First-principles data

[LDA] ScCuZnAl [F-43m]: near-Fermi-level density of states (DOS, window half-width ≈ 0.4 eV) = 0.301 states/eV per atom
[PET-OMAD-S (machine-learned potential)] InB2P2As [P3m1], Sb_As, on 1 of 4 sublattice sites: substitution energy = 0.73 eV
[HSE03] Sr2SeBr2, Cl_Br in a sheet, on 1 of 14 sublattice sites (remark: doubtful): E_vac − E_VBM = 7.23 eV
[LDA] MnAu2Ga [Fm-3m], (110) slab, d_slab = 4.5 Å (remark: doubtful): degree of spin polarisation around E_F = -11.13 %
[r²SCAN] ordered PbZr0.5Ti0.5O3 [R3m], Ga_Ti, on 1 of 4 sublattice sites: lattice parameter a = 5.725 Å, lattice constant c = 14.23 Å, average of the 6 shortest interatomic distances from the doping site = 2.001 Å, volumetric strain based on volume per atom = -0.422 %
[r2SCAN+rVV10] β-gallium(II) sulfide, Ni_S, on 1 of 16 sublattice sites: calculated largest energy gap near the Fermi level = 1.147 eV, calculated gap between the highest occupied and lowest unoccupied levels = 1.147 eV [expt.: undoped GaS (P63/mmc): band gap 2.5 eV]
[LDA] Mg2Zr2Cd [I4/mmm]: near-Fermi-level density of states (DOS, window half-width ≈ 0.4 eV) = 0.887 states/eV per atom
[PBEsol] Ti3ZnCN [P-3m1], neutral V_N, 48-atom host supercell, chemical potentials taken from the elemental phases: formation energy E_f = 4.03 eV
[r²SCAN] calcium metagermanate [C2/c], (001) slab, d_slab = 5.4 Å: E_vac − E_VBM = 6.19 eV
[mBEEF] Ba2AuO2Cl [R-3m], neutral V_O, 42-atom host supercell, chemical potentials taken from the elemental phases (remark: doubtful: it includes the strain energy of another functional's geometry): formation energy E_f = 3.89 eV
[HSE06] Zr2Ru3NiSi3 [Amm2]: near-Fermi-level density of states (DOS, window half-width ≈ 0.4 eV) = 0.412 states/eV per atom
[r²SCAN] Ti2Pd2In, (100)-oriented film, approximately 11 Å thick, indexed in the unit cell of the ordered structure (remark: doubtful: the cells may be in different spin or electronic states, so their differences needn't come from the stated change): E_vac − E_F = 3.90 eV
[HSE06] K2TlFeO4 [I-4] (remark: not the ground state): net magnetization = 0.62 Bohr magnetons per atom
[DD-RSH-CAM] monocalcium aluminate [P21/m]: calculated largest energy gap near the Fermi level = 8.979 eV, calculated gap between the highest occupied and lowest unoccupied levels = 8.979 eV
[PBEsol] K2HgTe2 [C2/m], (010) slab, d_slab = 10.6 Å: calculated band-gap energy = 1.66 eV
[BEEF-vdW] Ti2Cu3Al [Cmmm], (100) surface, 6.2 Å film (remark: doubtful: it includes the strain energy of another functional's geometry): surface energy per unit area = 1.65 J m-2
[PBEsol] Cu2Ge [P4/nmm]: near-Fermi-level density of states (DOS, window half-width ≈ 0.2 eV) = 0.338 states/eV per atom
[r²SCAN] Sc2Ni2In [P4/mbm], (100) slab, d_slab = 7.1 Å: E_vac − E_F = 3.38 eV
[HSE06] MgCdS2 [Cm]: heat of formation = -1.15 eV per atom
[r²SCAN] VRh3 [P63/mmc], (0001) slab, d_slab = 12.8 Å: surface energy per unit area = 2.52 J m-2
[r2SCAN+D3(BJ)-ATM] Rb2SeBr4 [I4/mmm], S substituting for Br, 1 in 16: substitution energy = 1.33 eV
[SCAN] EuGe2-type barium disilicide: near-Fermi-level density of states (DOS, window half-width ≈ 0.4 eV) = 0.278 states/eV per atom
[r2SCAN+SOC] MgZrAu6 [C2/m], neutral Au_Zr, 32-atom simulation cell: near-Fermi-level density of states (DOS, window half-width ≈ 0.4 eV) = 0.357 states/eV per atom
[r2SCAN+rVV10+SOC] Pb2Cd2SnS5 [R-3m], N_S (next to 3 Cd and 3 Pb), on 1 of 20 sublattice sites (remark: doubtful: the cells may differ in a second way, such as a distortion that only some of them made, so their differences needn't come from the stated change): calculated largest energy gap near the Fermi level = 0.492 eV
[vdW-DF3-opt2] Ir2W2PO9 [Pm], dopant pair: middle: near-Fermi-level density of states (DOS, window half-width ≈ 0.4 eV) = 0.296 states/eV per atom
[r²SCAN] calcium metasilicate-walstromite, Sb_Si (site 1 of 3), on 1 of 6 sublattice sites: calculated largest energy gap near the Fermi level = 2.843 eV, calculated gap between the highest occupied and lowest unoccupied levels = 1.011 eV
[HSE06] RbIF [Fmmm]: volume = 31.2 Å³ per atom
[r²SCAN] MgPd2Ga [P4/mmm], neutral Ga vacancy, 32-atom cell: near-Fermi-level density of states (DOS, window half-width ≈ 0.4 eV) = 0.368 states/eV per atom
[r²SCAN] SrCuSi3 [I4mm], In_Si (5-fold site), on 1 of 27 sublattice sites: substitution energy = 0.33 eV
[HSE12s] NbAuAl [P-6m2], (11-20) surface, 13.1 Å film: near-Fermi-level density of states (DOS, window half-width ≈ 0.2 eV) = 0.384 states/eV per atom
[optB88-vdW] Sc4InAl2N7 [Cm], neutral In-on-Al antisite (site 2 of 2), 42-atom cell, from the pure elements (remark: doubtful: it includes the strain energy of another functional's geometry): formation energy E_f = 3.51 eV
[HISS] ordered Hf0.5Ti0.5MoN2 [C2/m], (010) slab, d_slab = 7.2 Å: E_vac − E_F = 3.16 eV